{"compound": "AlGa5N6", "space_group": "P31m", "method": "SCAN", "hole mass (harmonic mean over directions) [m_e]": 0.487}
{"compound": "LaBi3O8", "space_group": "Cm", "system": "+4.5% biaxial strain in the (100) plane, other dimensions held", "method": "DFT (PBEsol)", "hole mass (harmonic mean over directions) [m_e]": 2.675, "energy relative to the unstrained cell [meV/atom]": 35.58, "mean in-plane stress, positive in tension [GPa]": 7.522}